DFT results

rev-vdW-DF2 predicts that an adlayer of CH2CHCH2 on Al-terminated Ni2Al3(10-11) (1.21 nm² cell) (remark: not checked against measurements; a forced packing, past saturation) has a mean formation energy per adsorbate (8.3 per nm², against CH4(g) and H2(g)) of 3.32 eV.